* loss of one H atom from adsorbed COOH to the Ru(0001) surface, leaving CO₂* and H*: harmonic transition-state theory on RPBE//rev-vdW-DF2 log10 of the forward rate constant in s⁻¹ (200 °C) 2.8, log10 of the forward rate constant in s⁻¹ (300 °C) 4.5, log10 of the forward rate constant in s⁻¹ (400 °C) 5.8, log10 of the backward rate constant in s⁻¹ (300 °C, per site at unit coverages) 3.9
* the reaction acac* → CH3CCHC(CH3)O* + O* on Mo(110), acac: acetylacetonate: harmonic transition-state theory on RPBE//rev-vdW-DF2 log10 of the forward rate constant in s⁻¹ (200 °C) 9.0, log10 of the forward rate constant in s⁻¹ (300 °C) 9.7, log10 of the forward rate constant in s⁻¹ (400 °C) 10.2, log10 of the backward rate constant in s⁻¹ (300 °C, per site at unit coverages) -5.4